Simulation summary

When Ta3Ga2N (2 1 0) [P4132] is calculated with r²SCAN+rVV10, the surface energy is 2.4 J/m2.
We ran r²SCAN+rVV10 on SrAuGa [P213] and found that its density is 7.62 g/cm³, its energy above competing phases is 38 meV/atom, its cohesive energy is 3.61 eV/atom and its states at Fermi level is 0.23 per eV per atom.